Simulation summary

- Al₄TaTi(010) slab [Amm2, #38], 7.8 Å thick film: revPBE (remark: doubtful: it includes the strain energy of another functional's geometry) specific surface energy 1.6 J/m²